SCC-DFTB (tight binding) predicts that hcp Ag (0001) [P6$_{3}$/mmc] (slab thickness = 11.8 Å) has a N(E) within ~0.2 eV of E$_{F}$ of 0.354 states/eV per atom.

GGA-PBE gives CoPtGeSi (100) [P2$_{1}$] (slab thickness = 9.6 Å) a N(E) within ~0.2 eV of E$_{F}$ of 0.553 states/eV per atom.